formula & space group & system & method & remark & result \\
\hline
BaCaSn & Pnma & elements: metals & DFT-r2SCAN & - & energy of the cheapest swap of two unlike atoms 0.69 eV \\
Pd2HfGa & Fm-3m & (211) surface & DFT-r2SCAN & - & surface energy 1.72 J/m2 \\
TlPrS$_{2}$ & No. 166 & - & DFT-r2SCAN & - & bulk modulus 45 GPa \\
Hf$_{16}$Mo$_{16}$C$_{33}$ & No. 160 & no spin & DFT-r2SCAN & - & formation energy -0.44 eV/atom \\
CuMg$_{2}$GaSe$_{4}$ & No. 121 & - & derived from HSE06, and from the study of doping limits (r²SCAN, against HSE06's band edges) & - & span between the two doping limits 1.03 eV \\
Cu$_{4}$P$_{3}$Se$_{4}$ & No. 2 & neutral Vac$_{\mathrm{Cu}}$, Cu-rich & DFT-r2SCAN & - & formation energy 0.13 eV \\
Mn$_{3}$As$_{2}$ & No. 12 & (001) surface plane & DFT-r2SCAN & - & work function 3.54 eV \\
NdSBr & No. 14 & - & G0W0 from r²SCAN, before the exciton & 4f levels left out & calculated band gap by G0W0, before the exciton 4.24 eV \\
Rb$_{2}$LiGaF$_{6}$ & No. 225 & - & DFT-HSE06 & - & calculated least direct gap 8.85 eV; calculated band gap with spin-orbit coupling 8.84 eV \\
Zr$_{2}$CoCuSn$_{2}$ & No. 115 & - & DFT-r2SCAN & - & bulk modulus 125 GPa \\
Al28BC21 & R3 & - & DFT-r2SCAN & - & calculated band gap 0.00 eV \\
LaMgSn2 & I-42m & - & DFT-r2SCAN & - & formation energy -0.63 eV/atom \\
ScAu2 & I4/mmm & - & r²SCAN+rVV10 & - & bulk modulus 140 GPa \\
La$_{3}$Cu$_{2}$ & No. 139 & (107) surface plane & DFT-r2SCAN & - & work function 2.73 eV \\
Cr$_{3}$GaC$_{2}$ & No. 194 & - & DFT-r2SCAN & - & formation energy -0.06 eV/atom \\
Y$_{2}$N & No. 166 & (10-17) surface plane & r²SCAN+rVV10 & - & surface energy 1.28 J/m2 \\